Calculated properties

According to transition-state theory on HSE06-D3(BJ)//r2SCAN+rVV10, the reaction O-H* + Ru(EtCp)2 → O-Ru(EtCp)* + EtCpH (Ru(EtCp)2 = bis(ethylcyclopentadienyl)ruthenium) at a full inhibitor layer of acetylacetone (enol) (bound by Hacac + OH* → C5H7O2* + H2O; 2.8 per nm²) on wurtzite CoO(0001) with 5.7 bridging OH per nm² (a model of cobalt's native oxide) (1.40 nm² cell, gas at 10 Pa) (remark: not checked against measurements; a higher saddle may lie on the way; an unconfirmed saddle; other bonds change too; with estimated vibrations) has a log10(r_net / s⁻¹) per site at 150 °C, competing reactions neglected of -47.1, a log10(r_net / s⁻¹) per site at 250 °C, competing reactions neglected of -38.3 and a log10(r_net / s⁻¹) per site at 350 °C, competing reactions neglected of -32.3.

According to transition-state theory on HSE06-D3(BJ)//r2SCAN+rVV10, the reaction O-H* + RuO4 → O-RuO3(OH)* at a full inhibitor layer of benzotriazole (bound by benzotriazole + OH* → C6H4N3* + H2O; 2.1 per nm²), less one molecule per cell, on a-SiO₂ with a surface OH coverage of 4.1 per nm² (10 Pa gas pressure, 1.45 nm² cell) (remark: not checked against measurements; one patch of a glass that a learned potential made; the product can fall back, so it assumes a further step that takes 1 s; the reference layer relaxed to a lower form; the slab has a lower form; with estimated vibrations) has a log10(r_net / s⁻¹) per site at 150 °C, competing reactions neglected of -22.6, a log10(r_net / s⁻¹) per site at 250 °C, competing reactions neglected of -20.6 and a log10(r_net / s⁻¹) per site at 350 °C, competing reactions neglected of -19.2.

At the transition-state theory on ωB97M-V//r2SCAN+rVV10 level, the reaction O-H* + Ru(EtCp)2 → O-Ru(EtCp)* + EtCpH (Ru(EtCp)2 = bis(ethylcyclopentadienyl)ruthenium) at a full inhibitor layer of butanethiol (bound by BuSH + OH* → C4H9S* + H2O; 3.1 per nm²), less one molecule per cell, on a-Ta₂O₅ with a surface OH coverage of 4.7 per nm² (10 Pa gas pressure, 1.27 nm² cell) (remark: not checked against measurements; no saddle was found; one patch of a glass that a learned potential made; the products lie above the transition state; the slab has a lower form; with estimated vibrations) shows a log10(r_net / s⁻¹) per site at 150 °C, competing reactions neglected of -11.3, a log10(r_net / s⁻¹) per site at 250 °C, competing reactions neglected of -5.9 and a log10(r_net / s⁻¹) per site at 350 °C, competing reactions neglected of -4.1.

At the transition-state theory on optB88-vdW//r2SCAN+rVV10 level, the reaction Hf(NMe2)4 → C8H23HfN4* + H* (by C-H scission; Hf(NMe2)4 = tetrakis(dimethylamido)hafnium) at a full inhibitor layer of pivalic acid (bound by tBuCOOH → C5H9O2* + ½ H2; 3.8 per nm²), less one molecule per cell, on bare Ru(0001) (1.57 nm² cell, gas at 10 Pa) (remark: not checked against measurements; assumes that the H is carried off; the inhibitors move aside, over an unknown barrier; with estimated vibrations) shows a log10(r_net / s⁻¹) per site at 150 °C, competing reactions neglected of -0.3, a log10(r_net / s⁻¹) per site at 250 °C, competing reactions neglected of -1.5 and a log10(r_net / s⁻¹) per site at 350 °C, competing reactions neglected of -2.3.

According to transition-state theory on optB88-vdW//r2SCAN+rVV10, the reaction Ru(tmm)(CO)3 → Ru(tmm)(CO)2* + CO* (Ru(tmm)(CO)3 = tricarbonyl(trimethylenemethane)ruthenium) at a full inhibitor layer of butylphosphonic acid (bound by BuPO3H2 → PC4H10O3* + ½ H2; 5.9 per nm²), less one molecule per cell, on clean Mo(110) (10 Pa gas pressure, 1.54 nm² cell) (remark: not checked against measurements; a structure isn't fully relaxed; from a constrained structure, not a true saddle; the final products' energy is unknown; the inhibitors move aside, over an unknown barrier; the reference layer relaxed to a lower form; with estimated vibrations) has a log10(r_net / s⁻¹) per site at 150 °C, competing reactions neglected of -79.9, a log10(r_net / s⁻¹) per site at 250 °C, competing reactions neglected of -65.2 and a log10(r_net / s⁻¹) per site at 350 °C, competing reactions neglected of -55.2.

At the transition-state theory on rev-vdW-DF2//r2SCAN+rVV10 level, the reaction N-H* + Ru(EtCp)2 → N-Ru(EtCp)* + EtCpH (Ru(EtCp)2 = bis(ethylcyclopentadienyl)ruthenium) at a full inhibitor layer of pivalic acid (bound by tBuCOOH + NH2* → C5H9O2* + NH3; 3.4 per nm²) on amorphous Si₃N₄, surface groups: 4.3 NH₂/nm² + 4.3 NH/nm² (10 Pa gas pressure, 1.16 nm² cell) (remark: not checked against measurements; a structure isn't fully relaxed; from a constrained structure, not a true saddle; its edge-sharing tetrahedra may be unusually reactive; one patch of a glass that a learned potential made; the final products' energy is unknown; the slab has a lower form; with estimated vibrations) shows a log10(r_net / s⁻¹) per site at 150 °C, competing reactions neglected of -111.6, a log10(r_net / s⁻¹) per site at 250 °C, competing reactions neglected of -90.5 and a log10(r_net / s⁻¹) per site at 350 °C, competing reactions neglected of -76.2.

According to transition-state theory on optB88-vdW//r2SCAN+rVV10, the reaction MoO2Cl2 → MoO2Cl* + Cl* at a full inhibitor layer of butanethiol (bound by BuSH → C4H9S* + H*; 0.8 per nm²) on clean amorphous HfO₂ (10 Pa gas pressure, 1.19 nm² cell) (remark: not checked against measurements; an unconfirmed saddle; one patch of a glass that a learned potential made; the product can fall back, so it assumes a further step that takes 1 s; with estimated vibrations) has a log10(r_net / s⁻¹) per site at 250 °C, competing reactions neglected of 1.0, a log10(r_net / s⁻¹) per site at 400 °C, competing reactions neglected of 1.1 and a log10(r_net / s⁻¹) per site at 550 °C, competing reactions neglected of 0.2.

At the transition-state theory on optB88-vdW//r2SCAN+rVV10 level, the reaction [C6H6N]* + Hf(NO3)4 → NO3* + [C6H6N]Hf(NO3)3 at a full inhibitor layer of aniline (bound by aniline → C6H6N* + ½ H2; 5.4 per nm²), less one molecule per cell, on clean Cu(111) (10 Pa gas pressure, 1.48 nm² cell) (remark: not checked against measurements; a higher saddle may lie on the way; a surface atom is drawn up, over an unknown barrier; an unconfirmed saddle; with estimated vibrations) shows a log10(r_net / s⁻¹) per site at 150 °C, competing reactions neglected of -22.8, a log10(r_net / s⁻¹) per site at 250 °C, competing reactions neglected of -18.6 and a log10(r_net / s⁻¹) per site at 350 °C, competing reactions neglected of -15.7.